- YAsS (Pnma), (0 1 0) face, slab thickness = 9.4 Å: SCAN+rVV10 (remark: doubtful: it includes the strain energy of another functional's geometry) surface energy 1.5 J/m²
- ScZrPtPd (F-43m), (110) surface, 4.6 Å film: r2SCAN+SOC (remark: doubtful: it includes the strain energy of another functional's geometry) surface energy 1.3 J/m²
- LaBiO4 (C2/c), (0 0 1) face, slab thickness = 4.1 Å: HSE06 surface energy 0.6 J/m²
- Ba2Pd6AlSb (R-3m), (11-20) face, slab thickness = 10.3 Å: r2SCAN (remark: doubtful: the cell's symmetry or starting geometry may have kept it from a lower structure) surface energy 0.9 J/m²